Calculated properties

| compound | symmetry | system | functional | remark | result |
|---|---|---|---|---|---|
| rutile SnO2 | P42/mnm | Al on Sn's site next to a vacancy of O, charge +2, spin 1/2, about Cs symmetry, nucleus: O with 1 Al at 1.91 Å and 2 Sn at 2.12 to 2.13 Å, 2.63 Å from the atom with the most spin, mean of 2 alike | r2SCAN on HSE06 geometries | - | quadrupole coupling eQVzz/h of ¹⁷O 4.94 MHz; net spin on the atom (in its Voronoi cell) 0.083 electrons |
| Cl/Si(001)-(2×1) with rebonded SB-type steps | - | reaction PH3(g) + Cl* → PH2* + HCl(g) (exchange with a surface group; the two bonds swap partners) at a surface Si atom that is rebonded to a step, 4.73 nm² cell | ωB97M-V//r2SCAN+rVV10 | not checked against measurements; a higher saddle may lie on the way; includes a rearrangement after desorption; the saddle covers only a later part of the step | overall barrier (largest rise from any state to a later one, desorption included) 1.23 eV |
| Sc adatom on Al-terminated L12 Al3Sc(210) | - | ideal cut, lowest-energy termination | RPBE + transition-state theory with r2SCAN vibrations | the same calculation in r2SCAN missed its lab check on pure metals' adatoms; uses lower magnetic states in which it wasn't relaxed; this ideal face wouldn't be stable in equilibrium | log10 of the defect's own diffusion coefficient in cm²/s at 300 °C (along [001]) -8.4 |
| an O vacancy with added F near the interface of amorphous HfO2 on amorphous InGaZn4O7 | - | 0.6 Å into the amorphous InGaZn4O7 from interface 1 | DFT-r2SCAN | one site in one model; not checked against measurements | binding energy (positive if bound) relative to a free F atom (charge +1 before and after) 6.35 eV |
| periclase (MgO) | - | Tc at the Mg position, in its lowest form at each charge | DD-r2SCAN | the supercell may bias an open shell's anisotropy; not checked against measurements | lowest principal value of the elastic dipole (positive if it expands the crystal) (charge 0) 3.2 eV; middle principal value of the elastic dipole (positive if it expands the crystal) (charge 0) 3.2 eV; highest principal value of the elastic dipole (positive if it expands the crystal) (charge 0) 5.2 eV |
| Pca2_1 ZrO2 (111) slab in vacuum (5 cation layers) | - | polar axis c, 1×2 cell, with 1 × (O²⁻ added on the positive face and O²⁻ taken off on the negative face) per 92 Å² cell | r2SCAN+rVV10 | not checked against measurements | mean bond length in cation layer 1 (counted from the polarization's positive face) 2.109 Å; mean bond length in cation layer 2 (counted from the polarization's positive face) 2.151 Å; mean bond length in cation layer 3 (counted from the polarization's positive face) 2.149 Å; mean bond length in cation layer 4 (counted from the polarization's positive face) 2.146 Å; mean bond length in cation layer 5 (counted from the polarization's positive face) 2.117 Å |
| gas-phase electron-impact dissociative ionization e + SiOI2 → SiI2⁺ + O + 2e | - | - | r2SCAN-D4//ωB97X-D3(BJ) | not checked against measurements | thermochemical threshold energy at 0 K 14.10 eV |
| amorphous indium gallium zinc oxide with an atomic ratio of In:Ga:Zn = 2:2:1 | - | O atom (bonded to 2 In and 1 Ga at 1.83 to 2.12 Å), defect-free, quenched sample 4 | LAK on r2SCAN geometries | such values missed their lab check; a learned potential made the glass | quadrupole coupling C_Q of ¹⁷O 5.57 MHz |